First-principles data

[r2SCAN+rVV10] monoclinic C4H14N12O2 in P21/c, #14: calculated least direct gap = 3.05 eV
[r2SCAN+U] Li2VP2O7 in P-1: calculated least direct gap = 3.35 eV
[HSE] orthorhombic LiO4RhTi in Imma, #74: calculated least direct gap = 2.76 eV, calculated band gap with spin-orbit coupling = 2.76 eV
[HSE] orthorhombic C3H9NO3S in P212121, #19: calculated least direct gap = 7.63 eV, calculated band gap with spin-orbit coupling = 7.63 eV
[HSE] monoclinic Cs2Np2S6Zn in C2/m, #12: calculated least direct gap = 2.44 eV
[r²SCAN] cubic S8SnV4 in F-43m, #216: calculated least direct gap = 0.33 eV, calculated band gap with spin-orbit coupling = 0.24 eV
[HSE] rhombohedral Cs2HfO12Te3 in R-3m, #166: calculated least direct gap = 3.86 eV, calculated band gap with spin-orbit coupling = 3.39 eV, calculated least direct gap with spin-orbit coupling = 3.87 eV
[HSE] C18H18N8Pd in P-1: calculated least direct gap = 3.27 eV, calculated band gap with spin-orbit coupling = 3.26 eV
[HSE] monoclinic K3Pm2Se6Tm in C2/m, #12 (remark: 4f levels left out): calculated least direct gap = 3.16 eV
[HSE] trigonal BaO6RhSb in P312, #149: calculated least direct gap = 1.73 eV
[GW (G0W0 from r2SCAN)] hexagonal BaNb4O11 in P6322, #182: calculated least direct gap = 4.36 eV, quasiparticle weight at valence top = 0.74, quasiparticle weight at conduction bottom = 0.77, calculated band gap with spin-orbit coupling = 4.13 eV, calculated least direct gap with spin-orbit coupling = 4.32 eV
[HSE] tetragonal Br4InLi in P-42c, #112: calculated least direct gap = 4.08 eV, calculated band gap with spin-orbit coupling = 3.92 eV, calculated least direct gap with spin-orbit coupling = 3.92 eV
[HSE] trigonal AgCl6NaNp in P-31c, #163: calculated least direct gap = 3.12 eV
[r2SCAN+U] triclinic CoO8P2Sb in P-1, #2: calculated least direct gap = 2.26 eV, calculated band gap with spin-orbit coupling = 2.20 eV
[r2SCAN+rVV10] monoclinic Ba3Nb2S9 in P21/c, #14: calculated least direct gap = 1.73 eV
[HSE] V4O3F9 in P1: calculated least direct gap = 2.82 eV
[HSE] rhombohedral CaF6Se in R-3, #148: calculated least direct gap = 6.02 eV, calculated band gap with spin-orbit coupling = 5.85 eV, calculated least direct gap with spin-orbit coupling = 5.90 eV
[HSE] orthorhombic N6Sr7Ti in Pbcn, #60: calculated least direct gap = 2.41 eV, calculated band gap with spin-orbit coupling = 2.41 eV
[HSE] trigonal Se2Te in P-3m1, #164: calculated least direct gap = 0.33 eV, calculated band gap with spin-orbit coupling = 0.13 eV, calculated least direct gap with spin-orbit coupling = 0.13 eV
[HSE] triclinic O7Si2Tm2 in P-1, #2 (remark: 4f levels left out): calculated least direct gap = 6.65 eV
[HSE] monoclinic InMnTe3Ti in P21/m, #11: calculated least direct gap = 0.85 eV, calculated band gap with spin-orbit coupling = 0.73 eV
[r2SCAN+rVV10] monoclinic CsFH3O3P in P21/c, #14: calculated least direct gap = 7.41 eV
[r²SCAN] trigonal BiO6TeTi in P-31c, #163: calculated least direct gap = 0.39 eV, calculated band gap with spin-orbit coupling = 0.00 eV
[HSE] hexagonal Br2FY in P63/mmc, #194: calculated least direct gap = 4.95 eV, calculated band gap with spin-orbit coupling = 4.81 eV, calculated least direct gap with spin-orbit coupling = 4.81 eV